{"compound": "Pb2Nb2O3(SeO3)4", "space_group": "C2/c", "method": "r²SCAN shifted to the HSE06 gap", "refractive index at 589 nm (along b)": 2.06, "refractive index at 589 nm (at 21° from a)": 2.11, "refractive index at 589 nm (at 16° from c)": 2.13}